Compound & Space group & Theory & Remark & Electron effective mass [mₑ] \\
\hline
AlGa2P3 & No. 21 & DFT (PBE) & doubtful & 0.19 \\